Calculated properties

OH-terminated amorphous Ta₂O₅ (4.7 OH nm⁻²), reaction OH* + Hacac → acac* + H2O (Hacac = acetylacetone (enol)), 1.27 nm² supercell by optB88-vdW//r2SCAN+rVV10 (remark: not checked against measurements; one patch of a glass that a learned potential made; the slab has a lower form) => reaction energy (from the separated reactants to the adsorbed products) -1.18 eV, reaction energy (from the separated reactants to the separated products) -0.95 eV, desorption energy of the gaseous product 0.23 eV